Computed values

ZrO2 with the monoclinic P21/c structure and 6.25% cationic substitution by Ge, on a (001) polar-phase template at +1% epitaxial strain, in its own energetically favored orientation, one Zr30Ge2O64 quasirandom configuration; PBEsol (remark: not checked against measurements); orientationally averaged static dielectric constant, clamped cell 20.2; static relative permittivity perpendicular to the film, strain fixed, long and twofold axes in-plane 23.3; tr(ε∞)/3 5.26; lowest eigenvalue of the clamped static dielectric tensor 17.1; intermediate principal component of the static permittivity tensor (clamped) 20.3; largest principal static dielectric constant at fixed strain 23.3
BCl3/a-InGaZnO4 with 6.9 surface OH groups per nm², 0.86 intact molecules per nm²; HSE06-D3//r2SCAN+rVV10 (remark: not checked against measurements; one small patch, and a learned potential made the glass; the surface is metastable, as it has a lower form; a bond of the surface opens); E_ads (negative for stable adsorption) -2.47 eV
β-phase Ga2O3 (010) facet with a hydroxyl layer of 5.8 terminally bound and 5.8 bridge-bonded OH per nm², C atom (in C3H9Si; bonded to 3 H and Si; one of 3 alike) of the adsorbed product of the step O-H* + SiMe3(NMe2) → O-SiMe3* + HNMe2, surface concentration Γ = 0.73 nm⁻²; r2SCAN ΔSCF on r2SCAN+rVV10 geometries (remark: its lab check passed, but had no case like this; the product may have lower forms); EB(C 1s) (adsorbate-free surface E_vac = 0, calibrated to one experimental line) 288.86 eV
otherwise passivated Si(001)-(2×1):Cl surface, reaction Al(CH3)3(g) → Al(CH3)2* + CH3* (dissociative adsorption) at the two atoms of one dimer (bare Si and bare Si), 2.36 nm² supercell; r2SCAN+rVV10 (remark: this method missed its lab check on barriers; no saddle was found); activation barrier (from the start of the path) 0.00 eV
reaction Ni(iPr-amd)2* → Ni(iPr-amd)* + iPr-amd* on Al/Ni-terminated NiAl(110), iPr-amd: N,N'-diisopropylacetamidinate; optB88-vdW//rev-vdW-DF2 (remark: the same calculation in rev-vdW-DF2 missed its lab check; the barrier may be far too high, as the path may not begin at the reactant's lowest pose; only an estimate, as no saddle converged); activation energy (Ea) relative to the adsorbed reactant state 1.04 eV; transition-state energy referenced to the vapor-phase reactant -1.32 eV
orthorhombic GeSe, Cr in an interstitial position; HSE06 (remark: a lower state may be missing; less sure for a partly filled d or f shell; this method missed its lab check); transition level ε(2+/+) measured from the VBM 0.59 eV; transition level ε(2+/+) measured down from the CBM 0.77 eV; transition level ε(+/0) measured from the VBM 1.15 eV; donor ionization energy (+/0) 0.21 eV
bare amorphous HfO2, etch step CH2F2(g) → CH2F (on 1 Hf and 1 O) + F (on 1 Hf) (CH2F2 breaking its C-F bond), 1.19 nm² cell; r2SCAN+rVV10 (remark: one patch of a glass that a learned potential made); transition-state Bader charge of the reacting O atom -1.35 e; transition-state Bader charge of the reacting Hf atom 2.74 e; transition-state Bader charge of the reacting C atom 0.93 e; transition-state Bader charge of the reacting F atom -0.68 e
InP (F-43m) at a substitutional Ge doping level of 6.1×10²⁰ cm⁻³ (P-site dopant fraction x = 3.12%), without spin-orbit coupling, r2SCAN+rVV10 cell size and shape kept as before doping, periodically spaced neutral dopants; TASK on r2SCAN geometries (remark: the same calculation in HSE06 missed its lab check); doping-induced increase in optical bandgap 0.167 eV
Al(N(CH3)2)2* → Al(N(CH3)2)* + N(CH3)2* on the Al/Sc-terminated Al3Sc(111) surface; r2SCAN+rVV10//rev-vdW-DF2 (remark: the same calculation in rev-vdW-DF2 missed its lab check); activation energy (Ea) relative to the adsorbed reactant state 0.77 eV
Σ3 (112) symmetric tilt grain boundary about the [1-10] axis in CsCl-type RuAl, with Si substituting for Al, solute coverage 1.15 atoms/nm²; RPBE (remark: not checked against measurements; the solute's site lies off the boundary plane); energy of segregation from the same kind of site in bulk RuAl to the most stable site (negative if bound) 0.07 eV
dissociation of an isolated WH5 molecule into WH4 and H⁻ upon capture of a free electron; B2GP-PLYP-D3(BJ)//ωB97X-D3(BJ) (remark: not checked against measurements); thermodynamic threshold energy at 0 K 1.78 eV
Ta2N [P-31m], Co migration by the vacancy mechanism, on Ta's site, paired with a vacancy of Ta; PBEsol on r2SCAN geometries; local magnetic moment on Co in the transition state 0.0 μ_B